Computed values

According to rSCAN, Cd4S3Se [Pm] (remark: doubtful: it includes the strain energy of another functional's geometry) has a heat of formation of -0.80 eV/atom.
According to DFT (r2SCAN), Sn3SiC4 [P-43m] (remark: doubtful: it includes the strain energy of another functional's geometry) has a heat of formation of 0.50 eV/atom.
At the DFT (PBE) level, Nb2WTiO8 [Pmmm] (remark: doubtful: it includes the strain energy of another functional's geometry) shows a heat of formation of -2.42 eV/atom.
At the DFT (r2SCAN) level, WTeO6 [P21] shows a heat of formation of -1.59 eV/atom.
At the DFT-LDA level, Pb4SSe3 [Pmm2] (remark: doubtful: it includes the strain energy of another functional's geometry) shows a heat of formation of -0.53 eV/atom.
According to DFT-LDA, SnReS2Se2 [P-6m2] has a heat of formation of -0.15 eV/atom.
At the DFT (PBE) level, Hf2Cr3Ir [P63/mmc] shows a heat of formation of -0.38 eV/atom.
According to DFT (PBEsol), BaSrZr2O6 [Pmm2] has a heat of formation of -3.39 eV/atom.
According to DFT (PBEsol), BaSO3 [P21/m] has a heat of formation of -2.28 eV/atom. In the lab, it shows a formation enthalpy of -281.9 kcal/mol (298 K).
According to DFT (PBEsol), HfVS4 [P-4m2] has a heat of formation of -0.91 eV/atom.
At the DFT (PBEsol) level, Cu4In3Sn [Pmm2] (remark: doubtful: it includes the strain energy of another functional's geometry) shows a heat of formation of 0.02 eV/atom.
At the DFT (PBEsol) level, Y2Ta2O9 [C2/m] shows a heat of formation of -2.90 eV/atom.